SiC in P6̄m2, no. 187
functional: revPBE+D3(BJ)
remark: doubtful: it includes the strain energy of another functional's geometry
relative energy vs. the R3m polymorph: 1233 meV per atom